DFT results

Compound & Symmetry & Case & Functional & Work function [eV] \\
\hline
Rh3YC & Pm-3m & (221) facet & DFT (r2SCAN) & 3.99 \\